Ba2V2Te2O11 [P2_1/m, No. 11] was studied in vdW-DF3-opt2, where its formation enthalpy equals -2.34 eV per atom.